DFT results

r2SCAN meta-GGA run on Cs2Hg3I8 in Cm, neutral I-site vacancy (site 2 of 5), 26-atom supercell finished: mean radial displacement of the defect's first coordination shell (positive outward) = -0.074 angstrom, maximum displacement of a host atom from its unrelaxed position = 0.155 angstrom